First-principles data

We ran DFT-HSE06 on the H interstitial (H(i)) in hafnium zirconate [Pc, No. 7] (ferroelectric orthorhombic phase with alternating (001) planes of Hf and Zr, q = 0, S = 1/2, near-C1 symmetry) (remark: this charge is never the stable one) and found that its net spin magnetization summed over all H sites is 0.21 electrons, its net spin magnetization summed over all Hf sites is 0.09 electrons, its net spin magnetization summed over all O sites is 0.27 electrons and its net spin magnetization summed over all Zr sites is 0.43 electrons.
When the H interstitial complexed with a substitutional N impurity at the O site (H(i)–N(O)) in α-quartz silicon(IV) oxide (q = +1, S = 1/2, approximately C1 symmetry) is calculated with r²SCAN on HSE06 geometries, the net spin magnetization summed over all H sites is 0.04 electrons, the net spin magnetization summed over all N sites is 0.79 electrons, the net spin magnetization summed over all O sites is 0.19 electrons and the net spin magnetization summed over all Si sites is -0.02 electrons.
When the H interstitial complexed with a vacancy on the O sublattice (H(i)–V(O)) in hafnium(IV) silicate [I41/amd, No. 141] (Q = 0, S = 1/2, point group ~Cs) is calculated with DFT-HSE06 (remark: this charge is never the stable one), the net spin magnetization summed over all H sites is 0.21 electrons, the net spin magnetization summed over all Hf sites is 0.51 electrons, the net spin magnetization summed over all O sites is 0.20 electrons and the net spin magnetization summed over all Si sites is 0.08 electrons.
We ran DFT-HSE06 on the H interstitial complexed with a vacancy on the Sn sublattice (H(i)–V(Sn)) in cassiterite (tin(IV) oxide) (q = -2, S = 1/2, approximately C1 symmetry) and found that its net spin magnetization summed over all H sites is 0.00 electrons, its net spin magnetization summed over all O sites is 1.01 electrons and its net spin magnetization summed over all Sn sites is -0.01 electrons.
We ran DFT-HSE06 on a vacancy of N next to interstitial H in β-Si3N4 [P63/m] (charge -1, spin 1/2, on the N site with 3 Si at a mean 1.74 Å, about C1 symmetry) (remark: this charge is never the stable one) and found that its net spin magnetization summed over all H sites is 0.09 electrons, its net spin magnetization summed over all N sites is 0.27 electrons and its net spin magnetization summed over all Si sites is 0.65 electrons.
When the H interstitial complexed with the H interstitial (H(i)–H(i)) in A-lanthanum sesquioxide (q = -1, S = 1/2, approximately C2 symmetry) is calculated with PBEsol on HSE06 geometries (remark: this charge is never the stable one), the net spin magnetization summed over all H sites is 0.55 electrons, the net spin magnetization summed over all La sites is 0.03 electrons and the net spin magnetization summed over all O sites is 0.42 electrons.
When the H interstitial complexed with a single vacancy (H(i)–V(Si)) in diamond cubic elemental silicon [Fd-3m, No. 227] (Q = 0, S = 1/2, point group ~Cs) is calculated with DFT-HSE06, the net spin magnetization summed over all H sites is 0.05 electrons and the net spin magnetization summed over all Si sites is 0.95 electrons.
We ran DD-PBE0 on HSE06 geometries on the N interstitial complexed with the H interstitial (N(i)–H(i)) in baddeleyite-type hafnium(IV) oxide (q = +1, S = 1/2, approximately C1 symmetry) (remark: this charge is never the stable one) and found that its net spin magnetization summed over all H sites is 0.04 electrons, its net spin magnetization summed over all Hf sites is 0.00 electrons, its net spin magnetization summed over all N sites is 0.62 electrons and its net spin magnetization summed over all O sites is 0.34 electrons.
When the H interstitial complexed with the H interstitial (H(i)–H(i)) in rocksalt magnesium monoxide (charge -1, spin 1/2, about D2h symmetry) is calculated with PBEsol on HSE06 geometries (remark: this charge is never the stable one), the net spin magnetization summed over all H sites is 0.62 electrons, the net spin magnetization summed over all Mg sites is 0.10 electrons and the net spin magnetization summed over all O sites is 0.29 electrons.
We ran r²SCAN on HSE06 geometries on a vacancy of O next to interstitial H in monoclinic ZrO2 [P21/c] (charge -2, spin 1/2, on the O site with 4 Zr at a mean 2.21 Å, about C1 symmetry) and found that its net spin magnetization summed over all H sites is 0.01 electrons, its net spin magnetization summed over all O sites is 0.26 electrons and its net spin magnetization summed over all Zr sites is 0.72 electrons.
When the H interstitial complexed with a vacancy on the Si sublattice (H(i)–V(Si)) in sinoite (disilicon dinitride oxide) (q = -2, S = 1/2, approximately C1 symmetry) is calculated with DFT-HSE06, the net spin magnetization summed over all H sites is 0.00 electrons, the net spin magnetization summed over all N sites is 0.96 electrons, the net spin magnetization summed over all O sites is 0.01 electrons and the net spin magnetization summed over all Si sites is 0.03 electrons.
We ran DFT-HSE06 on the H interstitial (H(i)) in cubic yttrium sesquioxide (q = 0, S = 1/2, approximately C3 symmetry) (remark: this charge is never the stable one) and found that its net spin magnetization summed over all H sites is 0.62 electrons, its net spin magnetization summed over all O sites is 0.38 electrons and its net spin magnetization summed over all Y sites is 0.00 electrons.